Calculated properties

transition-state theory on HSE06-D3(BJ)//r²SCAN+rVV10 run on amorphous HfO2 with 6.7 OH per nm², HfCl4 adsorbed on a full inhibitor layer of octylphosphonic acid (bound by OctPO3H2 + OH* → PC8H17O3* + H* + H2O; 5.0 per nm²), 1.19 nm² cell, gas at 10 Pa (remark: not checked against measurements; one patch of a glass that a learned potential made; the reference layer relaxed to a lower form; with estimated vibrations) finished: log₁₀ of the equilibrium fractional surface coverage of the undissociated molecule at 250 °C, reactions excluded = -9.4
transition-state theory on optB88-vdW//r²SCAN+rVV10 run on pristine TiN(100), Mo(CO)6 adsorbed on a full inhibitor layer of 1-octanethiol (bound by OctSH → C8H17S* + ½ H2; 5.6 per nm²), 10 Pa gas pressure, 1.78 nm² cell (remark: not checked against measurements; with estimated vibrations) finished: log₁₀ of the equilibrium fractional surface coverage of the undissociated molecule at 250 °C, reactions excluded = -9.2